Relaxed structures from a DFT study of interstitial Ta in MgZn7Se8 (F-43m)

They can include metastable forms and reference structures, such as a clean host or a free molecule. Learned potentials proposed many of the starting structures, and made any amorphous part.

A periodic cell (Mg4Se32TaZn28, charge +3, net moment 2 μB), relaxed in r2SCAN:
65
Lattice="0 11.4043 0 -11.4043 0 0 0 0 11.4043" pbc="T T T"
Mg -0.012 0.024 0.011
Zn -8.537 2.826 0.042
Zn -2.852 2.837 0.031
Mg -5.683 5.692 0.014
Zn -0.051 5.727 0.05
Zn -8.621 8.601 0.047
Zn -2.817 8.55 0.047
Zn -5.737 0.044 0.053
Se -4.291 1.439 1.438
Se -1.438 4.279 1.434
Se -9.978 7.13 1.437
Se -7.133 9.966 1.433
Se -9.952 1.477 1.463
Se -7.172 4.273 1.466
Se -4.259 7.178 1.462
Se -1.471 9.972 1.466
Zn -8.525 0.061 2.811
Zn -5.738 2.831 2.825
Zn -0.033 2.838 2.848
Zn -8.616 5.658 2.846
Zn -2.823 5.738 2.82
Zn -0.056 8.547 2.813
Zn -5.659 8.599 2.846
Zn -2.858 0.03 2.851
Se -9.971 4.234 4.244
Se -4.192 4.206 4.189
Se -4.24 9.963 4.242
Se -10.091 10.113 4.165
Se -1.443 1.439 4.284
Se -7.161 1.465 4.269
Se -1.463 7.174 4.256
Se -7.15 7.149 4.354
Zn -8.792 8.71 5.453
Zn -5.526 5.525 5.556
Zn -0.062 0.047 5.735
Zn -8.627 2.813 5.652
Zn -2.828 2.829 5.734
Mg -0.014 5.69 5.681
Zn -2.838 8.602 5.657
Mg -5.691 11.397 5.691
Se -9.97 1.418 7.139
Se -7.134 4.337 7.13
Ta -7.143 7.143 7.136
Se -4.325 7.141 7.143
Se -9.889 7.199 7.143
Se -1.432 9.968 7.134
Se -4.269 1.464 7.16
Se -1.464 4.267 7.169
Se -7.17 9.815 7.156
Zn -2.814 0.057 8.527
Zn -0.044 2.823 8.537
Zn -8.602 0.008 8.599
Zn -5.652 2.816 8.622
Zn -2.834 5.653 8.617
Zn -0.042 8.6 8.616
Zn -8.729 5.512 8.722
Zn -5.448 8.684 8.766
Se -7.153 7.191 9.885
Se -7.141 1.421 9.966
Se -1.466 1.475 9.952
Se -4.245 4.237 9.969
Se -1.434 7.132 9.977
Se -9.956 9.949 9.957
Se -10.078 4.2 10.075
Se -4.179 10.103 10.077

A periodic cell (Mg4Se32TaZn28, charge +1, net moment 2 μB), relaxed in r2SCAN with forces of up to 0.14 eV/Å left:
65
Lattice="0 11.4043 0 -11.4043 0 0 0 0 11.4043" pbc="T T T"
Zn -8.595 2.828 0.022
Mg -5.732 5.69 0.037
Zn -2.881 8.552 0.025
Se -4.174 1.379 1.324
Se -10.043 7.258 1.315
Se -1.444 4.31 1.425
Se -7.119 9.98 1.428
Se -9.984 1.44 1.451
Se -7.203 4.223 1.539
Se -4.27 7.151 1.475
Se -1.478 9.949 1.457
Zn -5.531 2.711 2.708
Zn -8.721 5.893 2.693
Zn -0.04 2.841 2.802
Zn -8.587 11.386 2.806
Zn -2.878 5.72 2.859
Zn -5.712 8.535 2.855
Zn -0.033 8.586 2.86
Zn -2.839 11.386 2.869
Se -7.065 1.405 4.113
Se -10.018 4.362 4.105
Se -1.472 7.172 4.235
Se -4.259 9.944 4.232
Se -1.438 1.446 4.276
Se -4.335 4.263 4.313
Se -7.164 7.079 4.308
Se -9.978 9.983 4.277
Ta -7.298 4.127 4.428
Mg -5.69 0.002 5.704
Zn -2.862 2.824 5.746
Mg -0.011 5.732 5.704
Zn -8.591 8.556 5.742
Zn -2.811 8.617 5.672
Zn -0.032 11.393 5.673
Zn -8.713 2.704 5.926
Zn -5.545 5.865 5.863
Se -1.428 10.011 7.13
Se -10.077 1.351 7.23
Se -4.252 1.448 7.184
Se -1.471 4.261 7.155
Se -7.001 4.417 7.216
Se -9.97 7.17 7.186
Se -4.172 7.251 7.185
Se -7.163 9.953 7.157
Zn -2.856 0.002 8.579
Zn -5.659 2.852 8.589
Zn -0.035 2.903 8.589
Zn -2.829 5.72 8.582
Zn -8.57 5.753 8.589
Zn -5.711 8.588 8.581
Zn -0.024 8.579 8.561
Zn -8.525 11.392 8.587
Se -1.462 1.479 9.938
Se -9.95 9.964 9.931
Se -7.132 1.454 9.989
Se -9.974 4.292 9.995
Se -4.242 4.278 9.963
Se -7.148 7.177 9.964
Se -1.439 7.162 9.989
Se -4.276 9.985 9.992
Zn -2.813 2.9 11.366
Zn -0.032 5.717 11.381
Zn -8.523 8.618 11.358
Zn -5.722 11.396 11.384
Mg -0.029 11.396 11.385

A periodic cell (Mg4Se32TaZn28, charge +5), relaxed in r2SCAN with forces of up to 0.22 eV/Å left:
65
Lattice="0 11.4043 0 -11.4043 0 0 0 0 11.4043" pbc="T T T"
Zn -2.851 8.567 0.002
Se -9.914 1.437 1.421
Se -7.196 4.3 1.423
Se -9.972 7.164 1.445
Se -4.289 7.214 1.425
Se -1.424 9.934 1.419
Se -4.245 1.467 1.466
Se -1.477 4.244 1.474
Se -7.163 9.974 1.452
Zn -8.565 5.736 2.845
Zn -0.007 8.567 2.846
Zn -6.05 2.85 2.862
Zn -11.087 2.853 2.874
Ta -2.861 2.856 2.859
Zn -2.877 6.037 2.876
Zn -5.739 8.563 2.853
Zn -2.872 11.068 2.869
Zn -8.578 11.399 2.861
Se -1.469 1.466 4.244
Se -4.247 4.244 4.246
Se -7.216 1.42 4.299
Se -9.903 4.298 4.284
Se -7.154 7.153 4.259
Se -1.427 7.215 4.288
Se -4.301 9.902 4.298
Se -9.972 9.962 4.258
Zn -8.57 2.86 5.733
Mg -11.373 5.745 5.728
Zn -8.565 8.556 5.729
Zn -2.858 8.564 5.737
Mg -5.745 11.373 5.743
Zn -6.022 6.021 6.019
Zn -11.093 11.09 6.027
Zn -2.865 2.849 6.05
Se -7.152 4.263 7.149
Se -4.301 1.419 7.214
Se -9.973 1.455 7.157
Se -1.427 4.301 7.193
Se -9.939 7.18 7.177
Se -4.262 7.153 7.15
Se -7.183 9.934 7.18
Se -1.455 9.974 7.161
Zn -5.736 2.859 8.567
Zn -0.002 2.875 8.558
Zn -8.561 5.729 8.557
Zn -2.849 5.737 8.562
Zn -11.384 8.564 8.56
Zn -5.73 8.557 8.561
Zn -8.566 11.383 8.561
Zn -2.865 11.398 8.576
Se -1.424 1.435 9.912
Se -4.287 4.298 9.899
Se -7.18 7.179 9.935
Se -9.939 9.941 9.937
Se -7.16 1.453 9.97
Se -9.966 4.267 9.961
Se -1.447 7.164 9.968
Se -4.262 9.963 9.969
Zn -2.877 2.854 11.082
Zn -11.09 6.028 11.088
Zn -6.028 11.091 11.092
Zn -8.563 2.875 11.4
Mg -5.731 5.747 11.37
Zn -8.563 8.563 11.382
Mg -11.371 11.388 11.369

A periodic cell (Mg4Se32TaZn28, charge +2, net moment 3 μB), relaxed in r2SCAN with forces of up to 0.14 eV/Å left:
65
Lattice="0 11.4043 0 -11.4043 0 0 0 0 11.4043" pbc="T T T"
Zn -5.728 0.035 0.039
Mg -0.021 0.024 0.018
Zn -8.537 2.823 0.04
Zn -2.857 2.848 0.031
Mg -5.69 5.697 0.01
Zn -0.041 5.73 0.039
Zn -2.821 8.544 0.04
Zn -8.6 8.594 0.025
Se -4.286 1.434 1.435
Se -1.435 4.286 1.432
Se -9.975 7.13 1.432
Se -7.132 9.973 1.43
Se -9.957 1.475 1.469
Se -7.17 4.263 1.463
Se -4.258 7.175 1.463
Se -1.474 9.966 1.472
Zn -8.537 0.043 2.819
Zn -5.734 2.83 2.825
Zn -8.599 5.664 2.849
Zn -2.829 5.737 2.825
Zn -0.041 8.544 2.818
Zn -2.864 0.023 2.86
Zn -0.032 2.848 2.853
Zn -5.674 8.59 2.856
Se -9.97 4.239 4.242
Se -4.198 4.205 4.197
Se -4.249 9.963 4.248
Se -10.064 10.074 4.19
Se -1.437 1.433 4.282
Se -7.168 1.468 4.255
Se -7.136 7.13 4.307
Se -1.464 7.175 4.254
Zn -8.726 8.706 5.524
Zn -5.56 5.529 5.56
Mg -5.697 0.01 5.695
Zn -0.041 0.035 5.725
Zn -8.6 2.84 5.666
Zn -2.827 2.828 5.731
Mg -0.011 5.697 5.688
Zn -2.854 8.59 5.67
Se -9.974 1.428 7.131
Se -7.132 4.298 7.13
Ta -7.145 7.136 7.143
Se -4.307 7.13 7.133
Se -1.432 9.974 7.13
Se -4.258 1.468 7.166
Se -1.465 4.263 7.167
Se -9.931 7.176 7.164
Se -7.171 9.92 7.169
Zn -2.821 0.043 8.534
Zn -0.041 2.824 8.535
Zn -8.597 0.014 8.596
Zn -5.667 2.841 8.599
Zn -2.85 5.664 8.597
Zn -0.027 8.595 8.599
Zn -8.709 5.521 8.709
Zn -5.525 8.706 8.723
Se -7.165 7.176 9.928
Se -7.133 1.428 9.973
Se -1.471 1.476 9.955
Se -4.244 4.24 9.968
Se -1.434 7.131 9.973
Se -9.964 9.96 9.963
Se -10.067 4.2 10.066
Se -4.192 10.074 10.061

A periodic cell (Mg4Se32TaZn28, charge +4, net moment 1 μB), relaxed in r2SCAN with forces of up to 0.14 eV/Å left:
65
Lattice="0 11.4043 0 -11.4043 0 0 0 0 11.4043" pbc="T T T"
Mg -11.4 0.005 0.022
Se -1.382 4.246 1.348
Se -7.161 10.025 1.348
Se -4.24 1.395 1.353
Se -10.011 7.166 1.353
Se -9.93 1.476 1.477
Se -1.466 9.939 1.473
Se -7.11 4.296 1.62
Se -4.298 7.11 1.609
Zn -8.544 -0.001 2.832
Zn -2.864 0 2.826
Zn -0.004 2.863 2.831
Zn -0.001 8.542 2.827
Zn -5.657 2.539 2.873
Zn -2.553 5.645 2.863
Zn -8.867 5.749 2.873
Zn -5.763 8.855 2.864
Ta -5.704 5.702 3.073
Se -1.408 1.41 4.227
Se -4.162 4.167 4.224
Se -7.238 7.242 4.223
Se -9.996 9.997 4.227
Se -7.193 1.424 4.279
Se -9.982 4.212 4.278
Se -1.428 7.188 4.263
Se -4.217 9.978 4.262
Mg -5.697 0 5.722
Zn -8.585 2.821 5.728
Mg -0.001 5.708 5.721
Zn -2.824 8.582 5.713
Zn -0.008 11.398 5.688
Zn -2.592 2.59 5.947
Zn -5.707 5.699 5.932
Zn -8.815 8.813 5.947
Se -9.994 1.411 7.114
Se -7.155 4.25 7.132
Se -4.25 7.156 7.12
Se -1.417 9.987 7.113
Se -4.25 1.438 7.19
Se -1.439 4.255 7.184
Se -9.967 7.155 7.19
Se -7.151 9.966 7.184
Zn -8.58 0.011 8.549
Zn -11.395 2.825 8.548
Zn -5.679 2.873 8.544
Zn -8.532 5.727 8.544
Zn -2.876 5.683 8.539
Zn -5.722 8.529 8.539
Zn -0.022 8.577 8.553
Zn -2.827 11.383 8.553
Se -7.096 1.431 9.939
Se -1.434 1.434 9.926
Se -4.219 4.225 9.936
Se -9.974 4.308 9.939
Se -1.434 7.101 9.943
Se -7.18 7.186 9.937
Se -9.972 9.971 9.925
Se -4.305 9.972 9.943
Zn -8.81 2.595 11.114
Zn -2.597 8.808 11.127
Mg -5.703 5.702 11.246
Zn -2.816 2.818 11.34
Zn -8.587 8.589 11.34
Zn -5.696 0.002 11.365
Zn 0.001 5.71 11.364

A periodic cell (Mg4Se32TaZn28, charge -1), relaxed in r2SCAN with forces of up to 0.15 eV/Å left:
65
Lattice="0 11.4043 0 -11.4043 0 0 0 0 11.4043" pbc="T T T"
Mg -0.032 0.035 0.028
Zn -2.852 2.834 0.033
Mg -5.703 5.721 0.025
Zn -8.67 8.654 0.386
Se -4.288 1.365 1.373
Se -7.169 4.222 1.434
Se -1.372 4.279 1.369
Se -4.211 7.179 1.446
Se -9.951 1.482 1.458
Se -10.115 7.115 1.547
Se -1.48 9.965 1.469
Se -7.128 10.101 1.546
Zn -5.73 2.783 2.765
Zn -0.034 2.833 2.846
Zn -8.622 5.625 2.773
Zn -2.78 5.727 2.774
Zn -5.664 8.589 2.787
Zn -2.868 0.02 2.861
Zn -8.658 0.015 2.953
Zn -0.009 8.661 2.955
Se -6.892 6.855 3.998
Se -4.079 4.08 4.081
Se -7.169 1.467 4.213
Se -1.458 7.173 4.214
Se -1.376 1.363 4.28
Se -9.965 4.237 4.259
Se -4.268 9.944 4.267
Se -9.889 9.896 4.354
Zn -5.462 5.446 5.475
Mg -5.708 0.051 5.706
Zn -8.614 2.759 5.668
Zn -2.762 2.777 5.726
Mg -0.024 5.718 5.7
Zn -2.786 8.591 5.666
Zn -11.33 11.304 5.686
Zn -7.814 7.846 5.886
Se -6.896 4.004 6.896
Se -3.999 6.865 6.903
Se -10.126 1.529 7.129
Se -1.547 10.103 7.129
Se -4.213 1.462 7.169
Se -1.433 4.222 7.162
Se -10.397 7.36 7.249
Se -7.341 10.46 7.289
Zn -7.871 5.885 7.876
Zn -5.852 7.887 7.882
Ta -8.271 8.319 8.274
Zn -5.663 2.763 8.609
Zn -2.762 5.628 8.612
Zn -2.957 0.004 8.653
Zn -8.691 0.379 8.693
Zn -11.401 2.959 8.656
Zn -0.37 8.65 8.658
Se -9.873 4.395 9.862
Se -4.376 9.88 9.872
Se -1.471 1.476 9.951
Se -4.256 4.246 9.961
Se -9.953 9.943 9.954
Se -7.124 1.527 10.117
Se -1.529 7.115 10.103
Se -7.315 7.309 10.412
Zn -11.314 5.681 11.323
Zn -5.69 11.302 11.328
Zn -8.655 2.965 11.386
Zn -2.951 8.658 11.393

A periodic cell (Mg4Se32TaZn28, charge +4, net moment 1 μB), relaxed in r2SCAN with forces of up to 0.15 eV/Å left:
65
Lattice="0 11.4043 0 -11.4043 0 0 0 0 11.4043" pbc="T T T"
Zn -8.586 2.828 0.008
Mg -5.728 5.685 0.033
Zn -2.832 8.589 0.025
Se -1.34 4.183 1.338
Se -7.241 10.076 1.338
Se -4.297 1.428 1.471
Se -9.964 1.456 1.471
Se -7.181 4.231 1.455
Se -9.989 7.118 1.476
Se -1.468 9.948 1.471
Se -4.262 7.158 1.61
Zn -2.702 5.475 2.683
Zn -5.943 8.719 2.681
Zn -2.807 0.033 2.807
Zn -5.809 2.805 2.814
Zn -8.605 5.606 2.811
Zn -11.387 8.605 2.81
Zn -8.62 0.035 2.888
Zn -11.383 2.803 2.887
Se -1.565 7.146 4.237
Se -4.27 9.845 4.244
Se -7.177 1.449 4.266
Se -1.456 1.418 4.297
Se -9.966 4.243 4.262
Se -4.281 4.346 4.274
Se -7.062 7.139 4.274
Se -9.995 9.955 4.297
Ta -4.314 7.107 4.447
Zn -11.369 0.041 5.697
Mg -5.737 0.004 5.731
Zn -8.62 2.802 5.697
Mg -0.008 5.677 5.729
Zn -2.803 2.802 5.792
Zn -5.993 5.406 5.83
Zn -8.606 8.606 5.788
Zn -2.59 8.815 5.823
Se -4.266 7.14 6.941
Se -9.992 1.421 7.153
Se -4.263 1.453 7.16
Se -1.448 4.227 7.177
Se -9.968 7.158 7.155
Se -7.19 9.969 7.173
Se -7.27 4.159 7.268
Se -1.327 10.086 7.254
Zn -8.591 0.013 8.591
Zn -2.894 0.045 8.608
Zn -11.401 2.82 8.591
Zn -5.708 2.787 8.604
Zn -8.642 5.724 8.606
Zn -11.37 8.521 8.614
Zn -2.703 5.524 8.728
Zn -5.916 8.729 8.746
Se -7.147 1.415 10.002
Se -1.481 1.46 9.959
Se -4.282 4.238 9.972
Se -9.999 4.266 10
Se -7.181 7.133 9.978
Se -1.454 7.138 10.015
Se -9.956 9.937 9.962
Se -4.28 9.962 10.009
Zn -5.69 0.041 11.394
Mg -0.005 0.01 11.402
Zn -2.889 2.802 11.395
Zn -11.367 5.726 11.394
Zn -8.623 8.52 11.398

A periodic cell (Mg4Se32TaZn28, charge +2, net moment 3 μB), relaxed in r2SCAN with forces of up to 0.15 eV/Å left:
65
Lattice="0 11.4043 0 -11.4043 0 0 0 0 11.4043" pbc="T T T"
Mg -11.382 0.035 0.007
Zn -2.796 2.82 0.038
Zn -8.566 2.894 0.033
Zn -11.374 5.708 0.015
Mg -5.702 5.713 0.003
Zn -8.492 8.519 0.036
Zn -2.807 8.523 0.002
Zn -5.641 11.362 0.021
Se -4.25 1.412 1.436
Se -1.387 4.268 1.415
Se -9.934 7.123 1.419
Se -4.2 7.126 1.427
Se -1.39 9.921 1.418
Se -7.089 9.978 1.438
Se -9.889 1.45 1.478
Se -7.121 4.223 1.473
Zn -0.006 2.821 2.817
Zn -8.488 5.738 2.818
Zn -2.811 5.694 2.828
Zn -11.376 8.525 2.834
Zn -5.661 8.494 2.8
Zn -2.749 11.394 2.788
Zn -5.646 2.862 2.864
Zn -8.545 11.358 2.865
Se -9.987 4.322 4.144
Se -4.07 9.816 4.104
Se -1.401 7.123 4.221
Se -7.115 1.433 4.324
Se -1.401 1.418 4.278
Se -4.245 4.284 4.264
Se -7.089 7.14 4.277
Se -9.963 9.967 4.268
Mg -5.466 11.213 5.493
Zn -8.701 3.009 5.555
Zn -2.843 2.861 5.662
Mg -11.382 5.714 5.73
Zn -5.648 5.713 5.665
Zn -2.756 8.498 5.695
Zn -8.537 8.566 5.664
Zn -11.39 11.37 5.667
Se -9.938 1.433 7.135
Se -4.297 1.434 7.142
Se -1.449 4.219 7.147
Se -7.113 4.274 7.136
Se -4.252 7.139 7.112
Se -7.096 10.027 7.125
Se -1.4 9.986 7.121
Ta -7.127 1.448 7.156
Se -9.888 7.181 7.152
Zn -2.789 5.74 8.518
Zn -0.006 8.516 8.524
Zn -0.003 2.89 8.592
Zn -8.571 5.731 8.6
Zn -5.634 8.567 8.57
Zn -2.834 11.361 8.573
Zn -5.532 3.016 8.719
Zn -8.671 11.241 8.717
Se -1.45 1.453 9.921
Se -7.124 7.182 9.917
Se -7.103 1.437 9.977
Se -9.96 4.282 9.986
Se -4.119 4.319 10.011
Se -1.384 7.117 9.972
Se -9.989 9.85 10.019
Se -4.238 9.968 9.993

A periodic cell (Mg4Se32TaZn28, charge +1, net moment 2 μB), relaxed in r2SCAN with forces of up to 0.14 eV/Å left:
65
Lattice="0 11.4043 0 -11.4043 0 0 0 0 11.4043" pbc="T T T"
Zn -2.895 2.862 0.039
Zn -3.027 8.419 0.099
Mg -11.195 0.176 0.187
Se -1.482 10.005 1.313
Se -4.341 1.442 1.398
Se -7.156 4.294 1.437
Se -1.432 4.293 1.398
Se -10.021 7.134 1.382
Se -7.183 9.987 1.381
Se -4.317 7.086 1.521
Se -9.804 1.592 1.581
Zn -2.896 0.039 2.786
Zn -5.741 2.875 2.837
Zn -8.582 5.715 2.82
Zn -5.762 8.581 2.823
Zn -0.027 8.567 2.774
Zn -8.509 0.001 2.892
Zn -0.023 2.894 2.869
Zn -2.837 5.667 2.851
Se -1.445 1.413 4.233
Se -9.958 4.277 4.233
Se -4.294 4.291 4.243
Se -7.153 7.143 4.234
Se -1.469 7.178 4.176
Se -4.247 9.948 4.184
Se -10.011 9.983 4.215
Se -7.145 1.475 4.261
Zn -2.844 2.886 5.618
Zn -2.913 8.492 5.637
Zn -8.563 8.582 5.632
Zn -8.586 2.856 5.673
Zn -5.749 5.693 5.659
Mg -0.044 5.71 5.665
Mg -5.716 11.367 5.675
Zn -0.018 11.387 5.672
Se -1.351 9.802 7.028
Se -10.031 1.439 7.083
Se -4.345 1.58 7.05
Se -1.476 4.228 7.136
Se -7.147 4.269 7.099
Se -9.841 7.063 7.066
Se -4.333 7.115 7.078
Se -7.212 9.956 7.147
Zn -2.981 0.259 8.375
Zn -11.299 8.352 8.358
Zn -8.617 0.038 8.504
Zn -0.013 2.844 8.541
Zn -2.916 5.674 8.469
Zn -5.763 8.518 8.5
Zn -5.77 2.882 8.562
Zn -8.527 5.656 8.558
Ta -1.606 10.117 9.788
Se -4.252 4.234 9.923
Se -7.222 7.188 9.93
Se -1.492 7.165 9.897
Se -10.095 9.982 9.896
Se -7.176 1.426 9.952
Se -10.004 4.293 9.958
Se -4.367 9.883 10.02
Se -1.335 1.499 10.12
Mg -5.729 5.721 11.343
Zn -5.748 0.014 11.386
Zn -8.529 2.918 11.377
Zn -0.029 5.721 11.368
Zn -8.636 8.566 11.379

A periodic cell (Mg4Se32TaZn28, net moment 1 μB), relaxed in r2SCAN with forces of up to 0.16 eV/Å left:
65
Lattice="0 11.4043 0 -11.4043 0 0 0 0 11.4043" pbc="T T T"
Mg -0.052 0.036 0.022
Mg -5.637 5.608 0.07
Zn -8.608 8.649 0.314
Se -1.374 4.3 1.347
Se -4.282 1.389 1.356
Se -9.962 1.514 1.399
Se -4.225 7.173 1.435
Se -1.502 9.947 1.42
Se -7.177 4.217 1.471
Se -10.05 7.137 1.506
Se -7.121 10.081 1.532
Zn -2.87 0.011 2.82
Zn -5.725 2.767 2.804
Zn -0.023 2.862 2.82
Zn -8.598 5.662 2.829
Zn -2.797 5.727 2.771
Zn -5.656 8.588 2.82
Zn -8.691 0.036 2.889
Zn -0.024 8.667 2.913
Se -4.113 4.122 4.109
Se -6.906 6.906 4.099
Se -7.182 1.432 4.213
Se -1.397 1.391 4.221
Se -1.478 7.171 4.195
Se -4.243 9.947 4.246
Se -9.954 4.236 4.25
Se -9.923 9.939 4.278
Zn -5.46 5.454 5.554
Zn -11.361 11.329 5.6
Zn -8.58 2.775 5.664
Zn -2.791 2.768 5.672
Mg -0.042 5.702 5.663
Zn -2.814 8.561 5.672
Mg -5.728 11.39 5.683
Zn -7.37 7.345 6.339
Se -10.373 7.564 6.949
Se -6.971 4.076 6.981
Se -4.167 7.02 7.032
Se -10.113 1.511 7.092
Se -4.253 1.456 7.123
Se -1.477 4.24 7.128
Se -1.549 10.119 7.09
Se -7.345 10.271 7.267
Zn -8.303 5.66 8.238
Ta -8.434 8.239 8.372
Zn -5.726 8.354 8.362
Zn -2.942 0.036 8.574
Zn -8.65 0.341 8.603
Zn -5.66 2.78 8.579
Zn -0.022 2.941 8.575
Zn -2.811 5.67 8.56
Zn -0.32 8.669 8.579
Se -9.893 4.387 9.85
Se -1.459 1.467 9.912
Se -4.225 4.224 9.932
Se -4.355 9.918 9.879
Se -1.477 7.127 10.018
Se -9.944 9.95 9.953
Se -7.125 1.506 10.061
Se -7.124 7.295 10.359
Zn -11.324 5.729 11.343
Zn -2.821 2.832 11.403
Zn -8.601 2.952 11.373
Zn -2.921 8.588 11.367
Zn -5.725 11.336 11.361

A periodic cell (Mg4Se32TaZn28, net moment 1 μB), relaxed in r2SCAN with forces of up to 0.13 eV/Å left:
65
Lattice="0 11.4043 0 -11.4043 0 0 0 0 11.4043" pbc="T T T"
Zn -8.589 2.927 0.043
Zn -0.018 5.735 0.015
Zn -8.522 8.561 0.023
Zn -2.811 2.832 0.062
Se -4.281 1.436 1.422
Se -1.417 4.293 1.44
Se -9.964 7.152 1.411
Se -4.227 7.162 1.415
Se -7.105 9.986 1.422
Se -1.408 9.962 1.389
Se -9.924 1.462 1.487
Se -7.144 4.25 1.495
Zn -2.797 0.019 2.762
Zn -0.035 2.834 2.833
Zn -2.866 5.717 2.842
Zn -8.521 5.755 2.822
Zn -5.69 8.522 2.82
Zn 0 8.57 2.822
Zn -5.706 2.823 2.893
Zn -8.538 11.366 2.878
Se -10.007 4.322 4.149
Se -4.041 9.799 4.102
Se -1.398 7.119 4.213
Se -6.993 1.251 4.265
Se -1.47 1.443 4.26
Se -4.31 4.31 4.262
Se -7.111 7.132 4.279
Se -10.009 9.991 4.274
Zn -8.715 2.951 5.528
Mg -5.457 11.151 5.545
Zn -0.053 0.009 5.679
Zn -2.919 2.878 5.667
Mg -11.392 5.702 5.742
Zn -5.711 5.688 5.741
Zn -2.761 8.472 5.702
Zn -8.544 8.583 5.658
Ta -7.269 1.559 7.042
Se -4.388 1.49 7.122
Se -1.51 4.254 7.144
Se -4.276 7.156 7.119
Se -7.112 9.999 7.07
Se -1.465 9.996 7.124
Se -10.168 1.402 7.199
Se -9.919 7.192 7.158
Se -7.03 4.313 7.318
Zn -2.928 0.017 8.534
Zn -2.819 5.775 8.526
Zn -11.402 8.589 8.525
Zn -5.7 8.597 8.53
Zn -0.076 2.901 8.59
Zn -8.571 5.731 8.607
Zn -8.646 11.38 8.601
Zn -5.58 3.024 8.799
Se -1.515 1.456 9.938
Se -7.146 7.205 9.944
Se -7.126 1.531 10.027
Se -10.017 4.309 9.996
Se -4.093 4.337 10.045
Se -1.399 7.173 9.962
Se -9.93 9.929 9.962
Se -4.298 9.999 9.975
Zn -5.699 0.025 11.394
Mg -11.373 0.051 11.364
Mg -5.72 5.709 11.401
Zn -2.844 8.578 11.38

A periodic cell (Mg4Se32TaZn28, net moment 3 μB), relaxed in r2SCAN with forces of up to 0.17 eV/Å left:
65
Lattice="0 11.4043 0 -11.4043 0 0 0 0 11.4043" pbc="T T T"
Mg -0.081 0.056 0.051
Mg -5.596 5.589 0.091
Zn -8.603 8.586 0.145
Se -4.278 1.409 1.373
Se -9.96 1.497 1.422
Se -1.404 4.286 1.364
Se -4.219 7.184 1.441
Se -7.183 4.227 1.459
Se -10.029 7.136 1.451
Se -1.492 9.941 1.453
Se -7.142 10.037 1.456
Zn -2.88 0.003 2.831
Zn -5.725 2.798 2.803
Zn -0.03 2.849 2.821
Zn -8.609 5.671 2.819
Zn -2.812 5.725 2.788
Zn -5.678 8.597 2.809
Zn -11.38 8.654 2.909
Zn -8.667 11.401 2.878
Se -6.952 6.944 4.106
Se -1.408 1.389 4.232
Se -7.186 1.454 4.196
Se -9.961 4.227 4.227
Se -4.156 4.159 4.151
Se -1.478 7.18 4.186
Se -4.26 9.95 4.247
Se -9.9 9.931 4.296
Zn -5.523 5.505 5.577
Mg -0.086 5.653 5.624
Zn -11.36 11.322 5.595
Mg -5.719 0.038 5.657
Zn -8.563 2.81 5.663
Zn -2.804 2.782 5.668
Zn -2.816 8.566 5.675
Zn -7.443 7.34 6.372
Se -10.307 7.435 6.879
Se -7.056 4.178 7.042
Se -4.212 7.067 7.048
Se -10.062 1.481 7.072
Se -4.248 1.469 7.12
Se -1.489 4.231 7.132
Se -1.494 10.068 7.097
Se -7.22 10.251 7.3
Zn -8.499 5.652 8.402
Ta -8.491 8.299 8.434
Zn -2.896 0.03 8.534
Zn -5.672 2.817 8.545
Zn -0.027 2.883 8.532
Zn -2.819 5.698 8.54
Zn -5.662 8.46 8.453
Zn -8.642 0.305 8.631
Zn -0.191 8.585 8.554
Se -1.465 1.465 9.907
Se -4.217 4.233 9.912
Se -9.955 4.309 9.899
Se -4.291 9.963 9.918
Se -7.101 1.514 10.042
Se -1.458 7.128 9.997
Se -9.981 10.043 9.96
Se -7.018 7.232 10.245
Zn -2.834 2.836 11.38
Zn -8.586 2.904 11.389
Zn -11.366 5.717 11.357
Zn -2.878 8.582 11.378
Zn -5.71 11.366 11.374

A periodic cell (Mg4Se32TaZn28, charge +5), relaxed in r2SCAN with forces of up to 0.34 eV/Å left:
65
Lattice="0 11.4043 0 -11.4043 0 0 0 0 11.4043" pbc="T T T"
Zn -5.697 0.025 0.022
Zn -8.52 8.607 0.04
Zn -2.888 2.833 0.05
Zn -8.222 2.541 0.313
Zn -3.174 8.911 0.32
Zn -11.399 5.729 0.395
Se -7.112 10.009 1.435
Se -4.283 1.438 1.451
Se -9.958 1.452 1.474
Se -1.471 4.249 1.48
Se -7.123 4.278 1.469
Se -9.92 7.202 1.487
Se -4.261 7.164 1.473
Se -1.434 10.001 1.478
Zn -8.529 0.021 2.861
Zn -2.853 0.031 2.872
Zn -11.376 2.861 2.855
Zn -5.688 2.869 2.873
Zn -8.515 5.712 2.852
Zn -2.865 5.737 2.861
Zn -5.703 8.582 2.86
Zn -0.015 8.592 2.862
Se -7.13 1.464 4.237
Se -9.873 4.216 4.199
Se -1.512 7.241 4.209
Se -4.261 9.99 4.232
Se -1.377 1.439 4.269
Se -4.28 4.335 4.275
Se -7.101 7.12 4.269
Se -10.001 10.02 4.261
Zn -3.121 2.592 5.391
Mg -11.399 5.722 5.372
Zn -8.254 8.869 5.38
Zn -11.387 0.024 5.711
Mg -5.691 0.026 5.729
Zn -8.505 2.834 5.658
Zn -5.692 5.731 5.713
Zn -2.89 8.623 5.66
Se -9.92 1.426 7.09
Se -7.084 4.255 7.086
Se -4.293 7.201 7.094
Se -1.461 10.037 7.088
Se -4.22 1.496 7.184
Se -1.383 4.33 7.235
Se -10.007 7.111 7.243
Se -7.164 9.959 7.178
Zn -8.534 0.023 8.548
Zn -2.846 0.031 8.555
Zn -11.375 2.541 8.571
Zn -5.686 2.87 8.553
Ta -11.401 5.72 8.629
Zn -8.216 5.692 8.573
Zn -3.176 5.738 8.566
Zn -5.694 8.592 8.551
Zn -0.03 8.888 8.573
Se -7.093 1.43 9.946
Se -4.287 10.031 9.948
Se -1.494 1.464 9.988
Se -4.257 4.222 9.987
Se -9.999 4.336 9.984
Se -1.388 7.121 9.982
Se -7.13 7.233 9.973
Se -9.894 9.989 9.968
Mg -11.394 0.018 11.4
Mg -5.698 5.728 11.4
